Simulation summary

* YAg<sub>2</sub>Zn (#15): PBEsol average nearest-neighbor distance at the 12-coordinate Y site 3.080 angstrom
* YAu3As2 (C2/m): PBEsol average nearest-neighbor distance at the 12-coordinate Y site 3.128 angstrom